The recoil ejection of GeF2 from the surface of initially bare Ge(100), with buckled dimers (p(2×2)), then modified (added HF: 6.3 per nm²) (kick along the outward normal to the group GeF2 as a whole, which has 2 Ge-Ge bonds to the surface and whose Ge lies 3.38 Å below the highest atom, 1.28 nm² cell at 0 K, one trajectory after a recoil of 3.928 eV) was studied in r²SCAN molecular dynamics, where its force pulling the GeF2 back (at 20.8 fs) equals 2.27 eV/Å, its force pulling the GeF2 back (at 43.3 fs) equals 2.57 eV/Å, its force pulling the GeF2 back (at 76.3 fs) equals 2.21 eV/Å, its force pulling the GeF2 back (at 142.3 fs) equals 0.42 eV/Å, its force pulling the GeF2 back (at 239.8 fs) equals -0.21 eV/Å and its force pulling the GeF2 back (at 314.8 fs) equals 0.03 eV/Å.